Simulation summary

| Crystal | Theory | Remark | log10(k_f/s⁻¹) at 200 °C | log10(k_f/s⁻¹) at 300 °C | log10(k_f/s⁻¹) at 400 °C | log₁₀(k_−1/s⁻¹), reverse step, per site with θ = 1 for each reacting adsorbate, T = 300 °C |
|---|---|---|---|---|---|---|
| I atom transfer from adsorbed NiI₂ to the Al-terminated NiAl(100) surface, leaving NiI* | harmonic transition-state theory on rev-vdW-DF2 | this method missed its lab check on barriers | 12.0 | 12.0 | 12.1 | 10.6 |